First-principles data

Q: What does r2SCAN give for a Zn atom (bonded to 5 O; to 4 O without the defect; 2.92 Å from the defect) at an O vacancy (charge 0; the missing O was bonded to 2 In and 2 Zn; nearest metals Zn at 2.1 Å, In at 2.3 Å, Zn at 2.3 Å, In at 2.5 Å and Zn at 2.9 Å) in amorphous InGaZnO_x (In/Ga/Zn molar ratio 5/1/6) (remark: not checked against measurements; a learned potential made the glass; it may ionize in a larger cell; with the core hole its sign may differ)?
A: The initial-state Zn 1s core-level binding energy shift relative to the Zn average in the defect-free film is -0.09 eV and the initial-state chemical shift of the Zn 1s XPS binding energy from the same atom's defect-free value is -0.08 eV.